Formula	Space group	Method	Hole mass (harmonic mean over directions) [m_e]
HfZrSi2Se8	I-4m2	DFT (r2SCAN)	0.867